| formula | space group | system | method | calculated bandgap energy [eV] |
|---|---|---|---|---|
| CsHg2GaSe4 (cesium mercury gallium selenide) | I222 | (100) slab, 13.3 Å thick | MS0 | 2.20 |